formula & space group & system & theory & remark & result \\
\hline
amorphous ternary oxide containing gallium and zinc in a mole ratio of 2 to 1 & - & O atom (neighbours Ga at 1.83 Å (which has 4 O), Ga at 1.85 Å (4 O), Zn at 1.96 Å (4 O)), quenched structure 8, no defects & LAK ΔSCF on r2SCAN geometries & not checked against measurements; a learned potential made the glass & oxygen 1s core-level binding energy minus its mean value in the film without defects 0.11 eV \\
amorphous In3GaZn2O8 capped with amorphous Al2O3 & - & O atom (bonded to 1 Al at 1.80 Å, 1 Ga at 1.87 Å and 1 In at 2.20 Å; 0.2 Å into the amorphous Al2O3 from the interface) in a stack & HSE06 ΔSCF & atoms' shifts narrowly missed their lab check; one small model of the interface & O 1s core-electron binding energy shift (ΔCEBE), with the a-Al2O3 interior average set to zero -0.11 eV \\
amorphous SiO2 capped with amorphous Al2O3 & - & O atom (bonded to 2 Si at 1.62 to 1.63 Å with an angle of 136°; 4.8 Å from the defect's centre; 2.6 Å into the amorphous SiO2 from the interface) at an O vacancy (charge 0; 4.8 Å into the amorphous SiO2 from the interface) in a stack & PBEsol ΔSCF on HSE06 geometries & atoms' shifts narrowly missed their lab check; one small model of the interface & ΔBE (O 1s, same atom, with defect minus without) -0.06 eV; initial-state component of the O 1s CLS vs. the same atom in the defect-free cell -0.02 eV; final-state contribution to the O 1s core-level shift relative to the same atom without the defect -0.04 eV \\
β-Si3N4(10-10) with 4.5 NH2 and 4.5 NH per nm² & - & O atom (in CHO2; bonded to C; accepting an H bond from N) of the adsorbed product of the step NH2* + HCOOH → O2CH* + NH3, coverage 0.76 per nm² & HSE06 ΔSCF on r2SCAN+rVV10 geometries & not checked against measurements; the product may have lower forms; less sure, as electrons probably drifted into a level that the hole pulls down & O 1s core-electron binding energy shift (ΔCEBE) relative to O bound to C in an isolated HCOOH molecule -2.24 eV \\
SiO2 on Si(110) & - & O atom (bonded to 2 Si at 1.62 Å with an angle of 132°; 3.3 Å from the defect's centre; 2.5 Å into the amorphous SiO2 from the interface) at a Si dangling bond (backed by three Si, a centre of the Pb family) with added F (charge 0; 0.1 Å into the Si from the interface) in a stack & r2SCAN ΔSCF on HSE06 geometries & atoms' shifts narrowly missed their lab check; one small model of the interface & ΔBE (O 1s, same atom, with defect minus without) -0.07 eV \\
a-InGaZnO (In:Ga:Zn = 1:3:6) & - & O atom (of those within 4 Å) whose 1s level changes most at an O vacancy (charge 0) & LAK ΔSCF on r2SCAN geometries & not checked against measurements; a learned potential made the glass; some sites may ionize in a larger cell; some sites include a lasting rearrangement of the glass & average O 1s BE shift for the 9 sites with 1 Ga and 3 Zn nearest neighbors (vs. the O mean in the defect-free film) 0.05 eV; O 1s XPS binding-energy shift from the element's average in the defect-free film (mean over the 5 sites with a bonding environment of 1 In, 1 Ga and 2 Zn) 0.11 eV; average O 1s BE shift for the 3 sites with 1 In and 3 Zn nearest neighbors (vs. the O mean in the defect-free film) -0.29 eV \\
a-HfO2/1L-MoS2 heterostructure & - & O atom (bonded to 2 Hf at 1.97 to 1.98 Å with an angle of 102°; 0.0 Å from the defect's centre; 1.2 Å into the amorphous HfO2 from the interface) at an O dangling bond (backed by two Hf) (charge -1; 1.2 Å into the amorphous HfO2 from the interface) in a stack & r2SCAN ΔSCF on HSE06+D3(BJ) geometries & atoms' shifts narrowly missed their lab check; one small model of the interface & ΔBE (O 1s, same atom, with defect minus without) -2.62 eV \\
amorphous InGa3Zn2O8 capped with amorphous HfO2 & - & O atom (bonded to 3 Hf at 2.09 to 2.34 Å and 1 In at 2.38 Å; 2.5 Å from the defect's centre; 0.5 Å into the amorphous HfO2 from the interface) at an O vacancy (charge +2; 2.0 Å into the amorphous HfO2 from the interface) in a stack & r2SCAN ΔSCF on HSE06 geometries & atoms' shifts narrowly missed their lab check; one small model of the interface & ΔBE (O 1s, same atom, with defect minus without) 0.74 eV \\
α-cristobalite SiO2(101) with 4.9 single silanols per nm² & - & O atom (in F4HO2W; bonded to H and O; donating an H bond to O) of the adsorbed product of the step O-WF5* + H2O2 → O-WF4(OOH)* + HF (earlier: WF6 binds at O-H and loses F as HF), coverage 0.61 per nm² & HSE06 ΔSCF on r2SCAN+rVV10 geometries & not checked against measurements; the product may have lower forms; less sure, as electrons probably drifted into a level that the hole pulls down & O 1s BE shift (ref. O bound to H and O in H2O2 gas) -1.13 eV \\
monoclinic HfO2(-111) hydroxylated to 2.3 bridged and 2.3 terminal OH groups/nm² & - & O atom (in AlClHO; bonded to H and Al, and to Hf of the surface) of the adsorbed product of the step O-AlMeCl* + H2O → O-AlCl(OH)* + CH4 (earlier: AlMe2Cl monomer binds at O-H and loses Me as CH4), θ = 0.76 nm⁻² & HSE06 ΔSCF on r2SCAN+rVV10 geometries & not checked against measurements; the product may have lower forms & EB(O 1s) − EB(O 1s of O bonded to 2 H in gas-phase H2O) -2.30 eV \\
amorphous SiO2 capped with amorphous HfO2 & - & O atom (bonded to 4 Hf at 2.03 to 2.69 Å; 4.5 Å from the defect's centre; 5.3 Å into the amorphous HfO2 from the interface) at interstitial H (charge -1; 2.9 Å into the amorphous HfO2 from the interface) in a stack & HSE06 ΔSCF & atoms' shifts narrowly missed their lab check; one small model of the interface; includes a wider rearrangement of the stack & ΔBE (O 1s, same atom, with defect minus without) -0.60 eV \\
monoclinic ZrO2 & P21/c & Mg on Zr's site next to a vacancy of O, charge -2, on the O site with 4 Zr at 2.15 to 2.27 Å, atom: O with 2 Zr at 2.00 to 2.09 Å and 1 Mg at 2.02 Å, 2.0 Å from the defect & PBEsol ΔSCF on r2SCAN geometries & such values missed their lab check & O 1s BE shift referenced to the same crystallographic site in the pristine host -0.74 eV; O 1s BE shift referenced to the mean over O sites in the pristine host -0.97 eV \\
amorphous InGaZnO4 quenched at 270 K/ps & - & O atom (of a hydroxyl; neighbours In at 2.15 Å (which has 5 O), Zn at 2.30 Å (5 O), In at 2.42 Å (5 O); H at 0.974 Å; 0.97 Å from the defect) at interstitial H (charge +1; as a hydroxyl; nearest metals Zn at 2.6 Å, In at 2.6 Å, In at 2.7 Å, Zn at 2.9 Å and Ga at 3.2 Å) & LAK ΔSCF on r2SCAN geometries & a learned potential made the glass; includes a lasting rearrangement of the glass; without the cell's charged background, about 0.2 eV higher per unit of positive charge & oxygen 1s core-level binding energy minus its mean value in the film without defects 1.31 eV \\
a-InGaZnO (In:Ga:Zn = 3:1:1) & - & O atom (neighbours In at 2.15 Å (which has 5 O), In at 2.17 Å (5 O), In at 2.27 Å (6 O), In at 2.38 Å (6 O); 2.65 Å from the defect) at an O vacancy (charge +2; the missing O was bonded to 4 In; nearest metals In at 2.2 Å, In at 2.4 Å, In at 2.5 Å, In at 2.8 Å and Zn at 3.3 Å) & LAK ΔSCF on r2SCAN geometries & not checked against measurements; a learned potential made the glass; includes a lasting rearrangement of the glass; without the cell's charged background, about 0.2 eV higher per unit of positive charge & oxygen 1s core-level binding energy minus its mean value in the film without defects 0.36 eV \\
a-InGaZnO (In:Ga:Zn = 1:4:1) & - & O atom (neighbours Ga at 1.86 Å (which has 5 O), Ga at 1.86 Å (3 O); 3.15 Å from the defect) at an O vacancy (charge 0; the missing O was bonded to 3 Ga; nearest metals Ga at 1.5 Å, Ga at 1.7 Å, Ga at 2.5 Å, Ga at 3.3 Å and Ga at 3.5 Å) & r2SCAN ΔSCF & not checked against measurements; a learned potential made the glass & oxygen 1s core-level binding energy minus its mean value in the film without defects -0.60 eV \\
α-alumina & R-3c & Si incorporated on the Al sublattice complexed with Zn incorporated on the Al sublattice, charge 0, atom: O with 1 Si at 1.82 Å, 2 Al at 1.84 to 1.88 Å and 1 Zn at 2.25 Å, 1.8 Å from the defect & PBEsol ΔSCF on r2SCAN geometries & such values missed their lab check & O 1s core-level binding energy shift from the defect-free crystal -0.05 eV \\
o-Hf0.5Zr0.5O2(100) on a-SiO2 & - & O atom (bonded to 3 Si at 1.69 to 1.78 Å; 4.2 Å from the defect's centre; 6.3 Å into the amorphous SiO2 from the other interface) at an O vacancy (charge +2; 3.0 Å into the amorphous SiO2 from the interface) in a stack & PBEsol ΔSCF on HSE06 geometries & atoms' shifts narrowly missed their lab check; one small model of the interface; the alloy is an ordered stand-in; includes this model's interface dipole & oxygen 1s binding-energy shift relative to the mean line inside defect-free orthorhombic Hf0.5Zr0.5O2 4.88 eV; O 1s initial-state shift relative to the mean line in orthorhombic-phase Hf0.5Zr0.5O2 without the defect 3.29 eV; final-state (screening) component of the O 1s binding-energy shift with respect to the mean peak position inside the orthorhombic Hf0.5Zr0.5O2 without the defect 1.59 eV \\
amorphous Ga-Zn oxide (Ga:Zn = 1:2) & - & O atom (neighbours Zn at 1.94 Å (which has 4 O), Ga at 1.95 Å (5 O), Zn at 2.00 Å (5 O), Zn at 2.06 Å (5 O)), defect-free, quenched sample 3 & HSE06 ΔSCF on r2SCAN geometries & not checked against measurements; a learned potential made the glass & oxygen 1s core-level binding energy minus its mean value in the film without defects -0.56 eV \\
amorphous In-Zn oxide (In:Zn = 1:2) & - & O atom (neighbours In at 2.06 Å (which has 4 O), In at 2.15 Å (6 O), In at 2.29 Å (6 O); 2.64 Å from the defect) at interstitial H (charge -1; as H on metal; nearest metals Zn at 1.8 Å, In at 2.0 Å, In at 2.1 Å, Zn at 2.9 Å and Zn at 2.9 Å) & r2SCAN ΔSCF & not checked against measurements; a learned potential made the glass; usually not the lowest form at this charge; includes a lasting rearrangement of the glass; without the cell's charged background, about 0.2 eV higher per unit of positive charge & oxygen 1s core-level binding energy minus its mean value in the film without defects -0.79 eV \\
Si(100)-(2×1):H,OH with one of each on every dimer and all OH along the same edge of the row & - & O atom (in a molecule with no bond to the surface; bonded to C; accepting 2 H bonds from O) of intact adsorbed benzaldehyde, θ = 0.85 nm⁻² & PBEsol ΔSCF on r2SCAN+rVV10 geometries & not checked against measurements; the surface is metastable, as it has a lower form; at best metastable, as a reacted form is lower; less sure, as electrons probably drifted into a level that the hole pulls down & core-level O 1s binding-energy shift (relative to O bonded to C in gaseous benzaldehyde) -0.17 eV \\
a-InGaZnO (In:Ga:Zn = 3:2:1) & - & O atom (neighbours Ga at 1.88 Å (which has 4 O), Ga at 1.93 Å (4 O), In at 2.13 Å (6 O); 1.45 Å from the defect) at an O vacancy (charge +2; the missing O was bonded to 1 In and 2 Ga; nearest metals Ga at 1.7 Å, In at 2.3 Å, Ga at 2.9 Å, Ga at 3.0 Å and In at 3.5 Å) & r2SCAN ΔSCF & not checked against measurements; a learned potential made the glass; without the cell's charged background, about 0.2 eV higher per unit of positive charge & oxygen 1s core-level binding energy minus its mean value in the film without defects 0.71 eV \\
a-InGaZnO (In:Ga:Zn = 2:1:2) & - & O atom (neighbours Zn at 1.92 Å (which has 4 O), Zn at 2.00 Å (4 O), In at 2.09 Å (5 O), Zn at 2.50 Å (4 O); 3.13 Å from the defect) at interstitial H (charge -1; as H on metal; nearest metals Zn at 1.6 Å, Ga at 2.9 Å, In at 3.0 Å, Zn at 3.0 Å and In at 3.5 Å) & r2SCAN ΔSCF & not checked against measurements; a learned potential made the glass; usually not the lowest form at this charge; without the cell's charged background, about 0.2 eV higher per unit of positive charge & oxygen 1s core-level binding energy minus its mean value in the film without defects -0.26 eV \\
SiO2 on Si0.75Ge0.25(001) biaxially strained to the Si lattice constant & - & O atom (bonded to 2 Si at 1.62 to 1.63 Å with an angle of 147°; 2.3 Å from the defect's centre; 4.5 Å into the amorphous SiO2 from the interface) at an O vacancy (charge 0; 5.6 Å into the amorphous SiO2 from the interface) in a stack & r2SCAN ΔSCF on HSE06 geometries & atoms' shifts narrowly missed their lab check; one small model of the interface; the alloy is an ordered stand-in & ΔEB(O 1s) referenced to the average line position inside the a-SiO2 layer without the defect -0.31 eV \\
SiO2 on 4H-SiC(1-100) & - & O atom (bonded to 2 Si at 1.64 Å with an angle of 137°; 3.6 Å from the defect's centre; 4.7 Å into the amorphous SiO2 from the other interface) at interstitial C (charge 0; 5.7 Å into the amorphous SiO2 from the interface) in a stack & PBEsol ΔSCF on HSE06 geometries & atoms' shifts narrowly missed their lab check; one small model of the interface & ΔEB(O 1s) referenced to the average line position inside the a-SiO2 layer without the defect 0.13 eV; initial-state term of the O 1s XPS chemical shift, measured from the mean peak position within the amorphous SiO2 layer of the model without the defect 0.14 eV; total minus initial-state O 1s BE shift, both measured from the mean line inside the amorphous SiO2 with the defect absent -0.01 eV \\
amorphous ternary oxide containing indium and zinc in a mole ratio of 2 to 1 & - & O atom (neighbours Zn at 1.92 Å (which has 4 O), Zn at 1.93 Å (4 O), Zn at 1.95 Å (4 O), Zn at 1.99 Å (4 O)), quenched structure 3, no defects & LAK ΔSCF on r2SCAN geometries & not checked against measurements; a learned potential made the glass & oxygen 1s core-level binding energy minus its mean value in the film without defects 0.62 eV \\
amorphous In-Ga oxide (In:Ga = 1:5) & - & O atom (neighbours Ga at 1.83 Å (which has 3 O), Ga at 1.90 Å (4 O), In at 2.15 Å (5 O); 3.0 Å from the defect) at an O vacancy holding one H (charge +1; as H on metal; the missing O was bonded to 3 Ga; nearest metals Ga at 1.9 Å, Ga at 2.2 Å, Ga at 2.5 Å, Ga at 3.4 Å and Ga at 3.4 Å) & LAK ΔSCF on r2SCAN geometries & not checked against measurements; a learned potential made the glass; includes a lasting rearrangement of the glass; without the cell's charged background, about 0.2 eV higher per unit of positive charge & oxygen 1s core-level binding energy minus its mean value in the film without defects -0.23 eV \\
In2O3 (amorphous) & - & O atom (of a hydroxyl; neighbours In at 2.08 Å (which has 4 O), In at 2.31 Å (5 O); H at 0.968 Å; 0.97 Å from the defect) at interstitial H (charge -1; as a hydroxyl; nearest metals In at 2.7 Å, In at 2.8 Å, In at 2.9 Å, In at 3.2 Å and In at 3.7 Å) & HSE06 ΔSCF on r2SCAN geometries & a learned potential made the glass; metals trap two of the electrons, and in HSE06 such forms are almost never as stable as charge +1; without the cell's charged background, about 0.2 eV higher per unit of positive charge & oxygen 1s core-level binding energy minus its mean value in the film without defects 0.90 eV \\
β-gallium oxide & - & Ca incorporated on the Ga sublattice complexed with interstitial Ga, charge 0, on the Ga site with 6 O at 1.94 to 2.07 Å, atom: O with 2 Ga at 1.79 to 1.86 Å and 1 Ca at 2.17 Å, 2.2 Å from the defect & PBEsol ΔSCF on r2SCAN geometries & such values missed their lab check & O 1s BE shift referenced to the same crystallographic site in the pristine host -0.87 eV; O 1s BE shift referenced to the mean over O sites in the pristine host -1.09 eV \\
a-InGaZnO (In:Ga:Zn = 2:1:3) & - & O atom (neighbours Ga at 1.85 Å (which has 4 O), Zn at 2.08 Å (4 O), Zn at 2.15 Å (4 O), In at 2.17 Å (6 O); 2.29 Å from the defect) at an O vacancy holding one H (charge +1; as H on metal; the missing O was bonded to 1 Ga and 2 Zn; nearest metals Ga at 1.8 Å, Zn at 1.9 Å, Zn at 2.1 Å, Zn at 2.9 Å and Ga at 3.3 Å) & LAK ΔSCF on r2SCAN geometries & not checked against measurements; a learned potential made the glass; without the cell's charged background, about 0.2 eV higher per unit of positive charge & oxygen 1s core-level binding energy minus its mean value in the film without defects 0.17 eV \\
hydroxylated h-La2O3(0001) with 10.0 OH nm⁻² & - & surface O atom (bonded to H and 2 La; accepting an H bond from O; 0.1 Å below the adsorbate-free surface's top heavy atom) beside reacted SiH2I2 (split into H2ISi (on O) and I (on La)), θ = 0.83 nm⁻² & PBEsol ΔSCF on r2SCAN+rVV10 geometries & its lab check passed, but had no case like this; one of several forms of this termination; the surface is metastable, as it has a lower form; the substrate's O line converged slowly; other products may be lower; a little less sure, as it converged slowly & ΔBE(O 1s) vs. the substrate peak 2.14 eV \\